Simulation summary

Q: What does harmonic transition-state theory on RPBE//rev-vdW-DF2 give for dissociation of adsorbed HCl into Cl* and H* on Ru(0001) at a Cl precoverage of 7.9 nm⁻² (1.02 nm² cell)?
A: The log10(k1/s⁻¹), forward step, T = 200 °C is 2.7, the log10(k1/s⁻¹), forward step, T = 300 °C is 4.3, the log10(k1/s⁻¹), forward step, T = 400 °C is 5.5, the log10 kb (s⁻¹ per site, unit coverages) at 300 °C is 9.5 and the base-10 logarithm of the reaction probability per incident gas molecule at 300 °C, if not blocked by the layer is -10.7.

Task: estimate the ωB97M-V//ωB97X-D3(BJ) result for gaseous VI4 (name: vanadium tetraiodide).
Answer: V 3d character of the orbital vacated on vertical ionization 70 %, I 5p character of the orbital vacated on vertical ionization 28 % and rms radius of the hole orbital for vertical ionization 1.6 Å

Task: estimate the HSE06 on r2SCAN geometries result for an O atom (bonded to 1 Ga and 3 Zn; 2.75 Å from the defect) at an O vacancy holding two H (charge +2; as one H on metal and a hydroxyl; the missing O was bonded to 2 In and 1 Zn; nearest metals In at 2.1 Å, In at 2.1 Å, Zn at 2.6 Å, Zn at 3.6 Å and Zn at 3.6 Å) in amorphous InGaZnO4 of low density (5.53 g/cm³) (remark: such values missed their lab check; a learned potential made the glass).
Answer: nuclear quadrupole coupling constant C_Q of ¹⁷O 2.94 MHz

Task: estimate the r2SCAN+rVV10 result for sphalerite-type AlN with Ca and V occupying 4.17% and 2.08% of the cation sublattice, respectively (stress-free, one quasi-random Al45Ca2VN48 cell) (remark: not checked against measurements).
Answer: energy above the wurtzite phase 65.8 meV per formula unit

Q: What does transition-state theory on HSE06-D3(BJ)//r2SCAN+rVV10 give for the reaction [C2H3O2]* + Ru(dmbd)(CO)3 → [C2H3O2]Ru(dmbd)(CO)2* + CO (Ru(dmbd)(CO)3 = tricarbonyl(2,3-dimethylbutadiene)ruthenium) at a full inhibitor layer of acetic acid (bound by AcOH + OH* → C2H3O2* + H2O; 3.4 per nm²), less one molecule per cell, on amorphous SiO2 with 4.1 OH/nm² (1.45 nm² cell, gas at 10 Pa) (remark: not checked against measurements; an unconfirmed saddle; one patch of a glass that a learned potential made; the slab has a lower form; with estimated vibrations)?
A: The activation energy for reaction out of the adsorbed state from the Arrhenius equation at 250 °C is 1.87 eV, the log10 k_fwd (k_fwd in s⁻¹, adsorbed reactant) at 250 °C is -4.0, the base-10 logarithm of the reverse rate coefficient in s⁻¹ at 250 °C is 7.6 and the log10 of the reactive sticking probability at 250 °C is -16.3.

Task: estimate the r2SCAN+rVV10//rev-vdW-DF2 result for SiC adsorbed on Si-terminated t-WSi2(112) (remark: the same calculation in rev-vdW-DF2 missed its lab check; the surface itself rearranges).
Answer: formation energy (gas-phase references: CH4, SiH4, H2) 1.51 eV

Q: What does r2SCAN+rVV10 give for an Mo adatom on a free-standing 1H-MoS2 monolayer with a single top-side S vacancy, biaxially stretched by 6% (remark: this method missed its lab check)?
A: The binding strength at the deepest site, measured from the isolated atom (positive if bound) is 4.67 eV, the transition-state energy for penetration relative to the free atom is -3.54 eV, the adsorption energy at the most stable site relative to bulk Mo, negative if more stable than the bulk is 1.33 eV, the transition-state energy for passing through the sheet, relative to bulk Mo is 2.45 eV, the ΔE_min (ref. adatom on pristine sheet) is -2.61 eV and the energy at the top of the pass-through path measured from the adatom state on the pristine monolayer is -1.48 eV.

Q: What does PBE0-D3(BJ)/SMD//B3LYP-D4 with 12 explicit outer waters give for the aqueous equilibrium [GeF3(OH)2]⁻ + H2O ⇌ [GeF3(OH)3]²⁻ + H⁺ (remark: the same calculation in ωB97M-V/SMD missed its lab check; the method's mean absolute error on like measurements is 2.2 log units)?
A: The pKa value at 25 °C is 7.0.

Q: What does ωB97M-V//r2SCAN+rVV10 give for the reaction Hf(MeCp)2Me2 → Hf(MeCp)2Me* + Me* (Hf(MeCp)2Me2 = dimethylbis(methylcyclopentadienyl)hafnium) on amorphous Al2O3 with 7.2 OH/nm² (2.22 nm² cell) (remark: r2SCAN+rVV10 missed its lab check on barriers; a lower path may exist; one patch of a glass that a learned potential made; the slab has a lower form)?
A: The saddle-point energy relative to the isolated reactants is -0.14 eV.

Task: estimate the r2SCAN result for Ta (Im-3m) (in biaxial tension in (100), equal strains in the plane, free along its normal).
Answer: E_strain at 15% biaxial strain 398.6 meV atom⁻¹, E_strain at 15.2% biaxial strain 412.4 meV atom⁻¹, E_strain at 15.5% biaxial strain 426.2 meV atom⁻¹, E_strain at 15.8% biaxial strain 439.9 meV atom⁻¹ and E_strain at 16% biaxial strain 452.9 meV atom⁻¹

Task: estimate the binary-encounter-Bethe (BEB) theory on Hartree-Fock orbitals with an ωB97M-V threshold result for gaseous GeF4(NMe3) (name: tetrafluoro(trimethylamine)germanium) (remark: not checked against measurements).
Answer: total cross section for ionization by electron impact at 12 eV 0.0402 Å², total cross section for ionization by electron impact at 15 eV 0.271 Å², total cross section for ionization by electron impact at 20 eV 2.27 Å², total cross section for ionization by electron impact at 30 eV 7.27 Å², total cross section for ionization by electron impact at 50 eV 12.5 Å² and total cross section for ionization by electron impact at 70 eV 14.5 Å²

Q: What does G0W0@r2SCAN + r2SCAN relaxation energies give for a substitutional Si impurity at the O site in baddeleyite-type HfO2 (on the 4e site with 3 Hf + 1 O neighbours at a mean 2.19 Å) (remark: a charge may not be stable; the host's gap may be too narrow; the carriers probably lie mostly on the host's atoms; not converged with the cell's size; not checked against measurements)?
A: The (-2/-3) CTL above the VBM is 5.67 eV and the (-3/-4) CTL above the VBM is 5.83 eV.

Task: estimate the LAK on r2SCAN geometries result for an O atom (bonded to 3 Ga; 3.74 Å from the defect) at an O vacancy holding one H (charge +1; as H on metal; the missing O was bonded to 3 Ga; nearest metals Ga at 1.8 Å, Ga at 1.8 Å, Ga at 2.2 Å, Ga at 3.5 Å and Ga at 3.9 Å) in amorphous In-Ga-O with In:Ga = 1:5 (remark: such values missed their lab check; a learned potential made the glass).
Answer: nuclear quadrupole coupling constant C_Q of ¹⁷O 4.54 MHz

Q: What does RPBE//r2SCAN+rVV10 give for the reaction Sc* + 3 F* + CH3OH(g) → Sc vacancy + ScF2(OCH3)(g) + HF(g) at a top Sc atom (originally bonded to 5 F) on ScF3(100) (5-fold-coordinated site) (1.62 nm² cell) (remark: r2SCAN+rVV10 missed its lab check on which materials etch; the vacancy's form may be peculiar to r2SCAN+rVV10)?
A: The energy change of the overall reaction per etched atom is 5.16 eV.

Task: estimate the r2SCAN with HSE06 band edges result for a substitutional B impurity at the O site in cubic Dy2O3 (remark: an unsure finite-size correction; a charge may not be stable; the host's gap may be too narrow; the carriers probably lie mostly on the host's atoms; 4f levels left out).
Answer: (+5/+4) CTL above the VBM 2.46 eV, (+5/+4) CTL below the CBM 2.99 eV, (+4/+3) CTL above the VBM 2.61 eV and (+4/+3) CTL below the CBM 2.84 eV

Task: estimate the r2SCAN molecular dynamics result for one impact of a neutral 6.8 eV Xe atom on clean Pt(111) (incident at 30° from the normal, on a line that passes 0.83 Å from Pt at the top and 1.94 Å from Pt at the top, slab at 0 K, depths below the host's highest atom, negative above it) (remark: one trajectory, not a mean).
Answer: projectile depth at 1.3 fs -4.28 Å, projectile depth at 24 fs -3.65 Å, projectile depth at 44.4 fs -3.08 Å, projectile depth at 65.1 fs -2.52 Å, projectile depth at 87.2 fs -1.99 Å and projectile depth at 103.4 fs -1.76 Å

Q: What does B2GP-PLYP-D3(BJ)//ωB97X-D3(BJ) give for the gas-phase dissociation RuMe → Ru + CH3 (remark: not checked against measurements; an atom's spin-orbit lowering may be too small)?
A: The 0 K bond dissociation energy is 2.22 eV.

Q: What does RPBE//rev-vdW-DF2 give for the reaction BH3* → BH2* + H* on Mo(110) precovered with 10.7 F per nm² (1.12 nm² cell) (remark: the layer rearranges into a higher form than its reference, and a lower one may exist; the layer has a lower arrangement that the search missed)?
A: The activation barrier relative to the adsorbed reactant is 0.17 eV and the transition-state energy relative to the separately adsorbed products is 0.49 eV.

Q: What does r2SCAN give for a P substitutional complexed with interstitial O in Ge (at the measured lattice, charge +1, atom: Ge with 1 O at 1.84 Å and 3 Ge at 2.42 to 2.43 Å, 1.8 Å from the defect)?
A: The Ge Bader charge q (ground state) is 0.50 e and the shift in the QTAIM atomic charge of Ge from its value in the defect-free crystal is 0.50 e.

Q: What does LDA give for antipolar orthorhombic (Pbca) ZrO2 with Bi on 18.8% of the cation sites and compensating vacancies on 4.69% of the O sites (stress-free, one quasi-random Zr26Bi6O61 cell) (remark: not checked against measurements; a more distorted form of the stress-free polar phase is lower)?
A: The total energy relative to the ferroelectric orthorhombic phase (Pca21) is -4.5 meV per formula unit.

Q: What does r2SCAN+rVV10//PBE0-D3(BJ) give for the gas-phase reaction AlH2(CH2CHCH2) → AlH(CH2CHCH2) + H (remark: not checked against measurements)?
A: The enthalpy of reaction at 298 K is 320.3 kJ mol⁻¹.

Q: What does rev-vdW-DF2 give for the reaction RhCp(CO)2* + H* → Rh(CO)2* + CpH* on Rh(111) precovered with 5.1 H per nm² (1.57 nm² cell) (remark: this method missed its lab check on clean surfaces' barriers; the clean surface's value is doubtful; only an estimate, as no saddle converged; the clean surface's cell may differ in width)?
A: The transition-state destabilization relative to the clean surface, both energies referenced to the gas (positive = less stable) is 1.43 eV.

Q: What does PBEsol give for SrPd2Sb2 (P4/nmm) (r2SCAN structure)?
A: The Fermi velocity averaged over the Fermi surface is 5.95 ×10⁵ m/s.

Q: What does ωB97M-V//ωB97X-D3(BJ) give for the gas-phase dissociation Si(NMe2)2(OH)⁺ → Si(NMe2)2⁺ + OH (remark: not checked against measurements)?
A: The E_diss at 0 K is 5.59 eV.

Task: estimate the r2SCAN+rVV10//rev-vdW-DF2 result for the reaction Ni(CH3CH(CH2)CH3)(tmeda)Cl* → Ni(CH3C(CH2)CH3)(tmeda)Cl* + H* on Al/Ni-terminated NiAl(110) (tmeda: tetramethylethylenediamine) (remark: this method puts whole depositions too far uphill).
Answer: ΔEr (each adsorbed species calculated separately) -0.19 eV

Q: What does ωB97M-V//ωB97X-D3(BJ) give for the gas-phase dissociative electron attachment e⁻ + MoO(OMe) → Mo(OMe) + O⁻ (remark: not checked against measurements; unsure, as CCSD(T) disagrees)?
A: The thermodynamic threshold (T = 0 K) is 5.14 eV.

Task: estimate the r2SCAN + Boltzmann transport with a constant relaxation time result for FeB-type HfSi (Pnma) (r2SCAN structure, axes b < c < a) (remark: this method missed its lab check on Hall coefficients for a constant mean free path).
Answer: low-field Hall coefficient R0 for H ∥ a at T = 295 K -14.1 ×10⁻¹⁰ m³/C, ordinary Hall effect (OHE) coefficient in a weak b-axis magnetic field at 295 K (negative for electrons) -26.0 ×10⁻¹⁰ m³/C, ordinary weak-field Hall coefficient at 295 K with the field along the c axis (negative for electron-like carriers) -10.0 ×10⁻¹⁰ m³/C and direction-averaged ordinary low-field Hall coefficient RH at 295 K (negative for electrons) -16.7 ×10⁻¹⁰ m³/C

Q: What does r2SCAN give for a substitutional B impurity at the Si site in TiSi2 (Cmcm) (the 4c Si site whose nearest neighbor is Si at 2.51 Å) (remark: not checked against measurements)?
A: The formation energy above that of the most favorable B site, at the Ti-rich extreme where the formation energy of a native defect falls to zero is 0.85 eV, the formation energy above that of the most favorable B site, at the Si-rich extreme where the formation energy of a native defect falls to zero is 0.85 eV and the formation energy relative to the most stable B site, at the midpoint of the chemical potential range is 0.85 eV.

Q: What does harmonic transition-state theory on optB88-vdW//rev-vdW-DF2 give for the surface reaction CHC(C)OH_ads → CHC(C)O_ads + H_ads on single-crystal Ir(211) (remark: the same calculation in rev-vdW-DF2 missed its lab check on barriers)?
A: The log10(k1/s⁻¹), forward step, T = 200 °C is 6.7, the log10(k1/s⁻¹), forward step, T = 300 °C is 7.7, the log10(k1/s⁻¹), forward step, T = 400 °C is 8.5 and the log10 kb (s⁻¹ per site, unit coverages) at 300 °C is 5.7.

Task: estimate the HSE06 result for ZrO2 in the tetragonal P42/nmc structure with Sb replacing 6.25% of the cations, charge-balanced by vacancies on 1.56% of the O sites (stress-free, one quasi-random Zr30Sb2O63 cell) (remark: not checked against measurements; the tetragonal cell is distorted, and is tetragonal only on average).
Answer: ⟨ε∞⟩ 4.79

Q: What does transition-state theory on r2SCAN+rVV10 give for the reaction H2 → H* + H* (on the surface's metal atoms) on bare cubic TaN(100), distorted (1.54 nm² cell, gas at 10 Pa) (remark: this method missed its lab check on barriers; a structure isn't fully relaxed; the ideal slab's distortion is peculiar to this cell)?
A: The activation energy for reaction out of the adsorbed state from the Arrhenius equation at 250 °C is 0.23 eV, the log10 of the first-order pre-exponential factor for reaction of the adsorbed species in s⁻¹ at 250 °C is 12.2, the log10 k_fwd (k_fwd in s⁻¹, adsorbed reactant) at 250 °C is 10.0, the base-10 logarithm of the reverse rate coefficient in s⁻¹ at 250 °C is 1.2 and the log10 of the reactive sticking probability at 250 °C is -3.5.

Task: estimate the transition-state theory on HSE06-D3(BJ)//r2SCAN+rVV10 result for the etch step *TiF + HF(g) → *TiF-F + H (on 1 O) (HF splitting its H-F bond; once the site has reacted with 1 HF) on bare tetragonal SrTiO3(001), TiO2-ended (1.21 nm² cell) (remark: not checked against measurements; a barrierless path may exist; a higher saddle may lie on the way; a lower path may exist; a surface atom is also pulled from its site).
Answer: common logarithm of the reaction frequency per free site in s⁻¹ at 250 °C, gas supplied at 1 Torr 0.5, common logarithm of the reaction frequency per free site in s⁻¹ at 600 °C, gas supplied at 1 Torr 1.1, log10 of the unimolecular rate constant in s⁻¹ at 25 °C, adsorbed state to transition state -5.7, log10 of the unimolecular rate constant in s⁻¹ at 250 °C, adsorbed state to transition state 2.2 and log10 of the unimolecular rate constant in s⁻¹ at 600 °C, adsorbed state to transition state 6.4